DFT results

Within r²SCAN, rhombohedral yttrium zirconium oxide Y3ZrO6 in R-3 is found to have a formation energy per atom of -3.68 eV per atom. Within r2SCAN+rVV10, HfTiSbSe6 in P-1 is found to have a magnetic moment per atom of 0.00 μB/atom. Within r2SCAN+rVV10, monoclinic yttrium manganese telluride Y2Mn2Te5 in C2/m is found to have a maximum on-site magnetic moment of 4.29 μ_B, a magnetization of 0.00 T and a magnetic energy difference ΔE = E_other − EFM (lowest-energy other order) of -136 meV per magnetic atom. monoclinic zirconium niobium tungsten nitride Zr4NbWN6 in Pm was studied in r²SCAN, where its volume per atom equals 11.4 Å³/atom.